crystal; space group; case; method; remark; result
spinel MgRh2O4; Fd-3m; -; r2SCAN; -; "G_Hill 57.53 GPa; isotropic Young's modulus in the Voigt–Reuss–Hill (VRH) scheme 156.6 GPa; elastic stiffness c11 246.7 GPa; elastic stiffness c12 159.0 GPa; elastic stiffness c44 68.99 GPa"
orthorhombic MgSnO2; Imma; -; r2SCAN0; -; calculated band-gap energy 3.3 eV
rhombohedral Be2Ir4GaAl; R-3m; -; r2SCAN; -; density of states N(E) averaged over approximately EF ± 0.2 eV 0.221 states/eV per atom
tetragonal TaVSe5; I4mm; -; LDA; -; atomic volume 36 A^3/atom
KLaTi2O6; Amm2; at 4 GPa; PBE0; -; calculated band-gap energy 4.0 eV
trigonal In2CS; P3m1; -; LDA; -; bulk modulus B0 81 GPa
hexagonal WMoTe4; P-6m2; -; LDA; doubtful; hole effective mass (harmonic mean over directions) 1.194 m0
trigonal CdHgZn2S4; P3m1; -; Stillinger-Weber (force field); without LO-TO splitting; ω_max(Γ) 449 cm^-1